First-principles data

When Zr2InC MAX phase (P63/mmc) is calculated with MS2, the density of states N(E) averaged over approximately EF ± 0.2 eV is 0.271 states/eV per atom.